The (211) surface of CoBe2 (Fd-3m) was studied in r2SCAN, where its specific surface energy equals 2.73 J m-2.

The (11-22) surface of Zn4InGaO7 (P63/mmc, hexagonal) was studied in r2SCAN, where its specific surface energy equals 1.27 J m-2.

Within r2SCAN+rVV10, the (101) surface of HgCd2Te3 (Cc, monoclinic) is found to have a specific surface energy of 0.33 J m-2.

Within r2SCAN+rVV10, the (1-10) surface of TlTeSe2 (P-1) (remark: perhaps lowered by a distortion) is found to have a specific surface energy of 0.25 J m-2.

The (0001) surface of 2H-LiNbSe2 was studied in r2SCAN+rVV10 (remark: may be polar), where its specific surface energy equals 1.22 J m-2.

The (100) surface of half-Heusler MgCuSb (F-43m, cubic) was studied in r2SCAN, where its specific surface energy equals 0.89 J m-2.

Within r2SCAN, the (10-10) surface of MgZr5In3 (P63/mcm, hexagonal) is found to have a specific surface energy of 1.42 J m-2.

Within r2SCAN, the (101) surface of Hg2ZnS3 (Cc) is found to have a specific surface energy of 0.33 J m-2.

Within r2SCAN, the (103) surface of LuZnAsO (P4/nmm, tetragonal) (remark: may be polar) is found to have a specific surface energy of 0.94 J m-2.

The (0001) surface of Zr5Sb3O (P63/mcm, hexagonal) was studied in r2SCAN, where its specific surface energy equals 1.17 J m-2.

The (10-12) surface of CaMg2Bi2 (P-3m1, trigonal) was studied in r2SCAN, where its specific surface energy equals 0.55 J m-2.

The (110) surface of Cu2InBS4 (I-4, tetragonal) was studied in r2SCAN, where its specific surface energy equals 0.86 J m-2.

Within r2SCAN, the (001) surface of BaGaF5 (P212121, orthorhombic) is found to have a specific surface energy of 0.37 J m-2.

The (10-1) surface of MgMn2(PO4)2 (P21/c, monoclinic) was studied in r2SCAN+U, where its specific surface energy equals 0.72 J m-2.

The (101) surface of Ag2AlBS4 (I-4, tetragonal) was studied in r2SCAN+rVV10, where its specific surface energy equals 0.53 J m-2.

The (031) surface of Ti8Rh7Al15 (Imm2) was studied in r2SCAN, where its specific surface energy equals 2.12 J m-2.

The (010) surface of SnO(SO4) (Pnma, orthorhombic) was studied in r2SCAN, where its specific surface energy equals 0.54 J m-2.

The (111) surface of TbCuAsH (P4/nmm) was studied in r2SCAN, where its specific surface energy equals 1.18 J m-2.

Within r2SCAN, the (001) surface of Ba5Ga2Bi (I4/mcm, tetragonal) is found to have a specific surface energy of 0.41 J m-2.

Within r2SCAN, the (11-1) surface of AsIO5 (Cc, monoclinic) is found to have a specific surface energy of 0.50 J m-2.

Within r2SCAN, the (100) surface of Sr2CaReO6 (P21/c, monoclinic) is found to have a specific surface energy of 1.18 J m-2.

The (11-22) surface of Hf3MoZn2 (P-3m1) was studied in r2SCAN, where its specific surface energy equals 2.32 J m-2.

The (511) surface of Ba6HfO8 (Fm-3m, cubic) was studied in r2SCAN, where its specific surface energy equals 0.64 J m-2.

The (0001) surface of YInTe2 (R-3m, rhombohedral) was studied in r2SCAN+rVV10, where its specific surface energy equals 0.27 J m-2.